Computed values

Sn diffusion along the Σ7 (21-30)[0001] symmetric tilt grain boundary in hcp Ru
functional: DFT-r2SCAN
remark: this method missed its lab check
segregation energy from its most stable site in bulk Ru (negative if bound): -1.56 eV